| Compound | Symmetry | Functional | Remark | Formation energy [eV per atom] |
|---|---|---|---|---|
| In4SeS2 | #166 | r2SCAN+SOC | doubtful: it includes the strain energy of another functional's geometry | -0.49 |